Calculated properties

According to PBEsol on HSE06 geometries, the (Mg_B + Mg_B) complex in c-BN (charge -1, spin 1/2, about C2v symmetry, nucleus: B with 4 N at 1.53 to 1.58 Å, 4.05 Å from the atom with the most spin, mean of 2 alike) has an a_iso(¹¹B) of -2.55 MHz, a dipolar hyperfine coupling T of ¹¹B (A∥ = a_iso + 2T) of 1.09 MHz, a boron-11 quadrupole coupling constant (QCC) of -0.36 MHz and a spin density integrated over the atom's Voronoi cell of 0.004 electrons.